Computed values

Q: What does a mean-field microkinetic model on r2SCAN+rVV10//rev-vdW-DF2 (worse than guessing on published processes) give for thermal ALD of Ir on Ir(211) from Ir(cod)Cp, then O2, then H2 (doses: 10 Pa for 2 s then 100 Pa for 10 s then 100 Pa for 10 s, with 5 s purges, cod: 1,5-cyclooctadiene) (remark: this model missed its lab check; every site acts as a step edge in the model; the precursor already loosens a ligand as it lands; the model has no sink for the precursor's carbon, so any that stays limits growth; no growth of Ir, with solid C favoured; that may be false, as this functional puts deposition too far uphill)?
A: The net Ir deposition per ALD cycle at 100 °C is 0.00 atoms/nm².

Q: What does HISS give for Ga vacancy near the pseudomorphic Al0.5Ga0.5N/GaN(0001) interface (4.1 Å from interface 1 toward the Al0.5Ga0.5N interior, Ga-face ((0001)) GaN abutting Al0.5Ga0.5N, 4 N neighbour shell) (remark: one site in one model; shallow levels aren't counted; the defect moves or rebonds away from this site; a broken-symmetry spin state)?
A: The stable charge state at the VBM of GaN is 4 e and the stable charge state for the Fermi level at the GaN conduction band minimum is -3 e.